Calculated properties

Within DFT (PBE), Ti3IrSi4 (Pm) is found to have a density of states within about 0.2 eV of the Fermi level of 0.553 states/eV per atom.
A two-dimensional crystal of Se2Ta was studied in DFT-LDA, where its density of states within about 0.2 eV of the Fermi level equals 0.807 states/eV per atom.
Within r2SCAN meta-GGA, L12 TiZn3 (Pm-3m, No. 221) is found to have a density of states within about 0.2 eV of the Fermi level of 0.748 states/eV per atom, a mean Fermi velocity of 3.746 10⁵ m/s, a shear modulus (Hill average) of 46.21 GPa, a Young's modulus (Hill average) of 122.0 GPa, an elastic constant C11 of 136.9 GPa and an elastic constant C12 of 101.0 GPa.
tetragonal Al6CuPt2 (I4/mmm, No. 139) (+0.75% (001) biaxial strain) was studied in DFT (PBE), where its density of states within about 0.2 eV of the Fermi level equals 0.370 states/eV per atom, its energy relative to the unstrained cell equals 0.896 meV/atom and its mean in-plane stress, positive in tension equals 1.096 GPa.
orthorhombic Mn2Ni5Pt (Cmmm, No. 65) was studied in DFT (PBE), where its density of states within about 0.2 eV of the Fermi level equals 0.976 states/eV per atom, its spin polarisation near the Fermi level equals 11.16 % and its largest spin moment on one atom equals 3.148 μB.
tetragonal GeNbPd (P4/nmm, No. 129) was studied in WC, where its density of states within about 0.2 eV of the Fermi level equals 0.670 states/eV per atom.
A sheet of NbWS2Se2 (+0.75% biaxial strain in its plane) was studied in GFN1-xTB (tight binding), where its density of states within about 0.2 eV of the Fermi level equals 0.771 states/eV per atom, its energy relative to the unstrained cell equals 1.174 meV/atom and its mean in-plane stress, positive in tension equals 0.676 N/m.
EuPdNiAs2 (P4/nmm) (on the lattice of EuPdPtAs2) was studied in DFT (PBE) (remark: doubtful), where its density of states within about 0.2 eV of the Fermi level equals 1.136 states/eV per atom and its spin polarisation near the Fermi level equals 51.30 %.
δ-AuSn (P63/mmc, No. 194) (+1% strain applied along the [11-20] axis) was studied in DFT (PBEsol), where its density of states within about 0.2 eV of the Fermi level equals 0.323 states/eV per atom, its mean Fermi velocity equals 11.37 10⁵ m/s, its energy relative to the unstrained cell equals 0.077 meV/atom and its uniaxial stress, positive in tension equals 0.265 GPa.
Within DFT (PBEsol), tetragonal NbO6Pb2Ti (P4/mmm, No. 123) (+1.2% (110) biaxial strain) (remark: doubtful: the k-mesh, or the interpolation on it, may be too coarse) is found to have a density of states within about 0.2 eV of the Fermi level of 0.237 states/eV per atom.
W2CoNi (Pmmm) (+1.5% biaxial strain in the (001) plane) was studied in revTPSS, where its density of states within about 0.2 eV of the Fermi level equals 0.752 states/eV per atom and its mean Fermi velocity equals 3.635 10⁵ m/s.
orthorhombic GeOV2 (Cmmm, No. 65) (P = 12 GPa) was studied in DFT-LDA, where its density of states within about 0.2 eV of the Fermi level equals 0.585 states/eV per atom.
monoclinic CoIr (C2/m, No. 12) was studied in DFT (PBEsol), where its density of states within about 0.2 eV of the Fermi level equals 1.253 states/eV per atom, its mean Fermi velocity equals 3.036 10⁵ m/s, its spin polarisation near the Fermi level equals 2.00 % and its largest spin moment on one atom equals 1.505 μB.
Within DFT (PBE), Nb3V3Sn2 (R32) (+1.6% biaxial strain in the (0001) plane) is found to have a density of states within about 0.2 eV of the Fermi level of 1.243 states/eV per atom.
Within r2SCAN meta-GGA, hexagonal HfN2Nb (P-6m2, No. 187) is found to have a density of states within about 0.2 eV of the Fermi level of 0.333 states/eV per atom and a mean Fermi velocity of 4.648 10⁵ m/s.
MnFe2 (Fmmm) (-3% biaxial strain in the (001) plane) was studied in r2SCAN meta-GGA, where its density of states within about 0.2 eV of the Fermi level equals 0.854 states/eV per atom, its mean Fermi velocity equals 3.508 10⁵ m/s, its spin polarisation near the Fermi level equals 49.59 % and its largest spin moment on one atom equals 2.364 μB.
cubic Ag7Li (Fm-3m, No. 225) was studied in LAK, where its density of states within about 0.2 eV of the Fermi level equals 0.251 states/eV per atom.
Within PBE+D3(BJ), monoclinic PtSe4V (P2/m, No. 10) is found to have a density of states within about 0.2 eV of the Fermi level of 0.500 states/eV per atom, a spin polarisation near the Fermi level of 59.69 % and a largest spin moment on one atom of 1.339 μB.
orthorhombic FeMn5Sn2 (Amm2, No. 38) (+2.4% (010) biaxial strain) was studied in DFT-LDA, where its density of states within about 0.2 eV of the Fermi level equals 1.243 states/eV per atom, its spin polarisation near the Fermi level equals -2.92 % and its largest spin moment on one atom equals 2.478 μB.
Within DFT-LDA, YTiO3 (Pm-3m) is found to have a density of states within about 0.2 eV of the Fermi level of 0.365 states/eV per atom.
tetragonal AgNb (P4/nmm, No. 129) (under biaxial strain of +1% in the (001) plane, other dimensions fixed) was studied in DFT (PBEsol), where its density of states within about 0.2 eV of the Fermi level equals 0.799 states/eV per atom, its mean Fermi velocity equals 3.928 10⁵ m/s, its energy relative to the unstrained cell equals 3.531 meV/atom and its mean in-plane stress, positive in tension equals 3.377 GPa.
Within DFT (PBE), PbB2CGe (Ima2) (at 12 GPa) is found to have a density of states within about 0.2 eV of the Fermi level of 0.149 states/eV per atom.
CsCl-type AlIr (P = 8 GPa) was studied in vdW-DF-C09 (remark: doubtful), where its density of states within about 0.2 eV of the Fermi level equals 0.257 states/eV per atom and its mean Fermi velocity equals 4.716 10⁵ m/s.
Within DFT (PBE), TaNbN2 (C2/m) (-3% biaxial strain in the (001) plane) is found to have a density of states within about 0.2 eV of the Fermi level of 0.178 states/eV per atom, an energy relative to the unstrained cell of 42.68 meV/atom and a mean in-plane stress, positive in tension of -22.36 GPa.